Simulation summary

r2SCAN run on YCoAl (#62) finished: formation energy from the elements = -0.4 eV/atom